Simulation summary

DFT-HSE06 gives a (001) slab of tetragonal HgP2 (mercury phosphide) (space group P43212) (9.8 Å thin film) an ionization potential of 5.1 eV.
TM predicts that a (110) film of Fr2Se (about 15 Å thick, with Rb for the outermost Fr) has an ionization potential of 3.4 eV.
DFT-PBEsol gives a thin film exposing the (11-20) face of PbSnTe2 (lead tin telluride) (around 9 Å thick, {110} surface in the parent cubic setting) an ionization potential of 4.5 eV.
r²SCAN+D3(BJ) predicts that the (001) surface of BaSnS3 (space group Pnma) (14.5 Å film) has an ionization potential of 4.9 eV.